Ba2Ca2Sb2O (I4/mmm) by r2SCAN => formation enthalpy -1.9 eV per atom
trigonal Ba2Ni2Pt (P-3m1) by LDA => formation enthalpy -0.3 eV per atom
trigonal BaRuFeO6 (P312) by PBEsol (remark: doubtful) => formation enthalpy -1.6 eV per atom
orthorhombic MoRh (Cmmm) by MACE-MPA-0 (machine-learned potential) => formation enthalpy -0.2 eV per atom